| compound | symmetry | theory | remark | mixing enthalpy with respect to Pa-3 PdSe2 and Pa-3 PdS2 [meV/atom] |
|---|---|---|---|---|
| rhombohedral Pd4Se3S5 | R3 | PBEsol | doubtful: it includes the strain energy of another functional's geometry | 24.25 |